Computed values

r²SCAN+rVV10 gives trigonal B24SbAs23 (P31m) a crystal density of 5.29 g/cc, a signed distance to the hull of all other phases (positive above) of 44 meV/atom and an E_coh of 4.76 eV per atom.
r2SCAN gives triclinic MoSn15Ge8Si7As (P1) a crystal density of 5.08 g/cc, a signed distance to the hull of all other phases (positive above) of 224 meV/atom and an E_coh of 3.61 eV per atom.
r2SCAN gives trigonal Ba2(SO4)2·H2O (P3121) a crystal density of 3.59 g/cc, a signed distance to the hull of all other phases (positive above) of 44 meV/atom and an E_coh of 4.78 eV per atom.
r²SCAN+rVV10 predicts that tetragonal AlSiAsO6 (P42nm) has a crystal density of 4.93 g/cc and an E_coh of 5.67 eV per atom.